DFT results

When Mg2HgZnS4 in I-42m is calculated with r2SCAN, the volume is 22.5 Å³ per atom.
When NiRu3As6P2 in P2/m is calculated with r2SCAN, the volume is 16.1 Å³ per atom.